RPBE on rescaled rev-vdW-DF2 geometries gives F substituting for one Ru atom 0.8 Å beneath the stepped Ru(10-15) surface (F relaxes off the site) (remark: the same calculation in rev-vdW-DF2 missed its lab check on pure metals; metastable, as the impurity lies lower away from the site) a substitution energy ΔE_sub (F source: HF gas minus 0.5 H₂, Ru sink: solid Ru) of 1.28 eV and a segregation energy ΔE_seg referenced to a like site 3.9 Å beneath the surface (negative values favour this site) of -3.38 eV.
r²SCAN+rVV10 on rescaled rev-vdW-DF2 geometries predicts that substitutional Zn at the Ta site 0.8 Å below the Si-terminated TaSi₂(10-12) surface (Zn relaxes off the site) (remark: the same calculation in rev-vdW-DF2 missed its lab check on pure metals) has a substitution energy E_sub (Zn on the Ta site, elemental solid reference states) of 1.87 eV and a segregation energy ΔE_seg referenced to a like site 4.2 Å beneath the surface (negative values favour this site) of -2.10 eV.
rev-vdW-DF2 gives S-doped Cu(100) (one substitutional S in the topmost layer) (S relaxes off the site) (remark: this method missed its lab check on pure metals) an incorporation energy of S in place of Cu (vs. gaseous H₂S less H₂ for S, crystalline Cu for the removed atom) of -1.10 eV and a segregation energy ΔE_seg referenced to a like site 5.4 Å beneath the surface (negative values favour this site) of -1.58 eV.
rev-vdW-DF2 gives O in place of one Ni atom 0.5 Å below the Ni/Si-terminated NiSi(111) surface (axes b < a < c, O relaxes off the site) (remark: this method missed its lab check on pure metals) a substitution energy with O referenced to gas-phase H₂O minus H₂ and Ni to ferromagnetic bulk Ni of 0.06 eV.
BEEF-vdW on rescaled rev-vdW-DF2 geometries gives the CoSi(100) slab with one Ni atom substituted at the Co site 4.3 Å below its Co/Si-terminated surface (remark: the same calculation in rev-vdW-DF2 missed its lab check on pure metals; the clean slab may be magnetic) a substitution energy (Ni taken from ferromagnetic solid Ni, Co returned to ferromagnetic solid Co) of 0.07 eV.
BEEF-vdW on rescaled rev-vdW-DF2 geometries gives substitutional Ti at the Mo site 1.5 Å below the Si-terminated Mo₃Si(110) surface (remark: the same calculation in rev-vdW-DF2 missed its lab check on pure metals) a substitution energy E_sub (Ti on the Mo site, elemental solid reference states) of -0.75 eV and a segregation energy ΔE_seg referenced to a like site 4.1 Å beneath the surface (negative values favour this site) of 0.03 eV.
BEEF-vdW on rescaled rev-vdW-DF2 geometries predicts that one aluminum atom incorporated on the silicon sublattice of CoSi₂ at 1.9 Å below the Co/Si-terminated (110) face (remark: the same calculation in rev-vdW-DF2 missed its lab check on pure metals) has a substitution energy E_sub (Al on the Si site, elemental solid reference states) of 0.05 eV and a segregation energy ΔE_seg referenced to a like site 3.8 Å beneath the surface (negative values favour this site) of 0.01 eV.
RPBE on rescaled rev-vdW-DF2 geometries predicts that the δ-Ni₂Si(100) slab in which one Ni atom 3.8 Å below the Ni-terminated surface is replaced by Ag (axes b < a < c) (remark: the same calculation in rev-vdW-DF2 missed its lab check on pure metals; the clean slab may be magnetic) has a reaction energy for substituting Ag for Ni, consuming solid Ag and forming ferromagnetic solid Ni of 1.98 eV.
RPBE on rescaled rev-vdW-DF2 geometries predicts that Sb in place of one Si atom in the top plane of the Si-terminated MnP-type RhSi(011) surface (axes b < a < c) (remark: the same calculation in rev-vdW-DF2 missed its lab check on pure metals) has a substitution energy of Sb for Si (Sb referenced to gas-phase SbH₃ minus 3/2 H₂, Si to solid Si) of -1.15 eV and a segregation energy ΔE_seg referenced to a like site 4.2 Å beneath the surface (negative values favour this site) of -1.54 eV.
rev-vdW-DF2 gives H-substituted NiSi₂(111) (Si-terminated, one Si → H, site depth 3.0 Å) (H sits at the side of the vacancy, whose formation is included) (remark: this method missed its lab check on pure metals) a substitution energy (H taken from gaseous ½ H2, Si returned to solid Si) of 1.01 eV and a segregation energy ΔE_seg referenced to a like site 4.6 Å beneath the surface (negative values favour this site) of -0.04 eV.
r²SCAN+rVV10 on rescaled rev-vdW-DF2 geometries predicts that Ru-doped Mo(111) (one substitutional Ru in the topmost layer) (remark: the same calculation in rev-vdW-DF2 missed its lab check on pure metals) has a substitution energy E_sub (Ru on the Mo site, elemental solid reference states) of -0.21 eV and a segregation energy ΔE_seg referenced to a like site 5.2 Å beneath the surface (negative values favour this site) of -0.79 eV.
RPBE on rescaled rev-vdW-DF2 geometries gives Ti-substituted Al₃Ta(110) (Al-terminated, one Al → Ti, site depth 5.3 Å) (remark: the same calculation in rev-vdW-DF2 missed its lab check on pure metals) a substitution energy E_sub (Ti on the Al site, elemental solid reference states) of 0.57 eV.
BEEF-vdW on rescaled rev-vdW-DF2 geometries predicts that the RuAl(110) slab with one As atom substituted at the Al site 4.2 Å below its Al/Ru-terminated surface (remark: the same calculation in rev-vdW-DF2 missed its lab check on pure metals) has a substitution energy of As for Al (As referenced to gas-phase AsH₃ minus 3/2 H₂, Al to solid Al) of -0.02 eV.
r²SCAN+rVV10 on rescaled rev-vdW-DF2 geometries gives As_Ti defect at a depth of 0.6 Å in Si/Ti-terminated C54-TiSi₂(131) (axes a < b < c, As relaxes off the site) (remark: the same calculation in rev-vdW-DF2 missed its lab check on pure metals; metastable, as the impurity lies lower away from the site) a substitution energy of As for Ti (As referenced to gas-phase AsH₃ minus 3/2 H₂, Ti to solid Ti) of 1.69 eV and a segregation energy ΔE_seg referenced to a like site 4.6 Å beneath the surface (negative values favour this site) of -2.04 eV.
r2SCAN meta-GGA gives V at an Ru site in a-Ru₅₀Ta₅₀ (mean over sites) (remark: not checked against measurements; a learned potential made the glass; only 2 sites gave a value) a substitution energy relative to bulk V and bulk Ru of 0.16 eV.
BEEF-vdW on rescaled rev-vdW-DF2 geometries gives a single Ti-for-Al substitution in the terminating Al plane of Al₃Ti(110) (remark: the same calculation in rev-vdW-DF2 missed its lab check on pure metals) a substitution energy E_sub (Ti on the Al site, elemental solid reference states) of 1.08 eV and a segregation energy ΔE_seg referenced to a like site 5.4 Å beneath the surface (negative values favour this site) of 0.29 eV.